Within LAK + Landauer transport, the Σ17 (530)[001] symmetric tilt boundary in bcc molybdenum containing hydrogen impurities (interstitial, 3.46 solute atoms/nm²) (remark: the same calculation in r2SCAN missed its lab check on pure metals' clean boundaries; the solute changed the boundary's structure; may not be converged) is found to have an excess specific resistance relative to the clean boundary of -0.030 fΩ m², a specific resistance of 0.907 fΩ m², a mean electron reflectance of 51.2 % and a Landauer G/A of 0.5646 ×10¹⁵ S/m².
Within r2SCAN + Landauer transport, the Mg-decorated Σ3(112)/[1-10] STGB in fcc-Cu (replacing Cu, 1.6 solute atoms per nm²) (remark: this method missed its lab check on pure metals' clean boundaries; may not be converged) is found to have an excess specific resistance relative to the clean boundary of 0.030 fΩ m², a specific resistance of 0.135 fΩ m², a mean electron reflectance of 13.2 % and a Landauer G/A of 0.9768 ×10¹⁵ S/m².
Within r2SCAN + Landauer transport, W at the (11-21)[1-100] symmetric tilt grain boundary in hcp Ru (substituting for Ru, 2.39 solute atoms per nm²) (remark: this method missed its lab check on pure metals' clean boundaries; may not be converged) is found to have an excess specific resistance relative to the clean boundary of 0.057 fΩ m², a specific resistance of 0.453 fΩ m², a mean electron reflectance of 41.5 % and a Landauer G/A of 0.9163 ×10¹⁵ S/m².